Calculated properties

[r²SCAN+rVV10] a free-standing (101) film of 6 cation layers cut from anatase (I41/amd) TiO2, 2×1 cell, bare, doped with 2 Nd for Ti and 1 O vacancy per 39 Å² cell, dopants in the middle layers (remark: not checked against measurements): mean effective coordination number of Nd = 6.4, mean bond length of Nd = 2.451 Å, mean Bader charge of Nd = 2.24 e, shortest distance from Nd to Nd = 3.76 Å, shortest distance from Nd to O vacancy = 2.24 Å, mean change in the bond vectors far from the dopants = 0.05 Å